- Ag2CuIn (P3m1, no. 156), at 12 GPa: WC (remark: doubtful) DOS within ~0.2 eV of EF 0.245 states/eV per atom, average Fermi velocity 11.24 10⁵ m/s
- Ru4PtNi (P3m1, no. 156): PET-OMat-S (machine-learned potential) Hill-averaged shear modulus GH 119.9 GPa, modulus of elasticity (Hill average) 312.8 GPa, C11 454.1 GPa, C12 183.0 GPa, C13 167.3 GPa, C33 460.1 GPa
- Ag9NTe3 (Pm-3m, no. 221): PBEsol Poisson's ratio (Hill) 0.440, longitudinal sound speed in the polycrystalline material 3.272 km s⁻¹, vt (polycrystal) 1.072 km s⁻¹, elastic Debye temperature θD 133.7 K
- Ba2Zn2As2O (I4/mmm, no. 139): PBEsol heat of formation -0.98 eV per atom
- MgCu2TiS4 (I-4, no. 82): LDA mean atomic volume 18.8 Å³ per atom
- MnCo3 (P63/mmc), -2% biaxial strain in the (0001) plane: MACE-MPA-0 (machine-learned potential) total energy per atom referenced to zero strain 9.246 meV atom⁻¹, direction-averaged in-plane stress σip (positive for tension) -7.123 GPa
- CeIrGa3 (I4mm, no. 107): SevenNet-0 (machine-learned potential) (remark: doubtful: it relaxed to a cell whose proportions differ from the given one's by over 8%) bulk modulus 93 GPa
- IrSbTe (P213), +2% biaxial strain in the (111) plane, other dimensions held: r2SCAN electron effective mass m* 0.87 m_0